Crystal & Space group & Case & Theory & Remark & S at carrier concentration 1e+18 cm⁻³ and T = 300 K [uV/K] & S at carrier concentration 1e+19 cm⁻³ and T = 300 K [uV/K] & S at carrier concentration 1e+20 cm⁻³ and T = 300 K [uV/K] & S at carrier concentration 1e+21 cm⁻³ and T = 300 K [uV/K] \\
\hline
H$_{4}$Na$_{2}$Pt & #139 & holes & HSE06+SOC & - & 713 & 515 & 317 & 125 \\
O$_{2}$RbTl & #166 & holes & HSE06+SOC & - & 756 & 558 & 362 & 182 \\
Cd$_{2}$P$_{4}$SiSn & #82 & electrons & r2SCAN+SOC & - & -277 & -144 & -79 & -41 \\
C$_{4}$H$_{7}$ClN$_{2}$Na$_{2}$O$_{4}$S & #74 & electrons & r2SCAN+SOC & - & -626 & -428 & -230 & -58 \\
CdMgSSe & #156 & holes & r2SCAN+SOC & - & 482 & 289 & 124 & 50 \\
BaO$_{2}$SrTe$_{2}$Zn$_{2}$ & #156 & holes & HSE06+SOC & - & 428 & 236 & 86 & 18 \\
Li2PtF6 & P42/mnm & holes & r2SCAN+SOC & The holes are so heavy that they may hop rather than move in bands, which the calculation assumes & 847 & 648 & 450 & 249 \\
cobalt monoboride & #62 & holes & r2SCAN+SOC & The undoped crystal's own electrons and holes change the coefficient by 10 μV/K or more up to 10²¹ per cm³ at 300 K, up to 10²¹ at 600 K and up to 10²¹ at 900 K, and the second set's often at heavier doping and lower temperature too. Those values, of which some even have their sign reversed, hang on the overlap, and on giving electrons and holes the same relaxation time. r2SCAN can close a real gap. HSE06 gives these bands a gap of 0.11 eV & 4 & 6 & 29 & 96 \\
LaLiO$_{2}$ & #14 & electrons & HSE06+SOC & - & -595 & -397 & -209 & -70 \\
BaCr$_{2}$O$_{8}$Zn & #148 & electrons & HSE06+SOC & The electrons are so heavy that they may hop rather than move in bands, which the calculation assumes & -751 & -552 & -354 & -157 \\
magnesium cyanamide & #194 & holes & r2SCAN+SOC & - & 647 & 449 & 256 & 99 \\
lithium uranate & #62 & holes & r2SCAN+SOC & - & 733 & 534 & 336 & 140 \\